First-principles data

O on As's site near the interface of Al2O3 on As-terminated In0.5Ga0.5As(001), 4.4 Å into the In0.5Ga0.5As from interface 1, the upper As-terminated (001) face of In0.5Ga0.5As against Al2O3 by HISS (remark: one site in one model; includes a wider rearrangement of the stack; the same calculation in HSE06 missed its lab check) → ε(+1/-1) − E_VBM, In0.5Ga0.5As 0.60 eV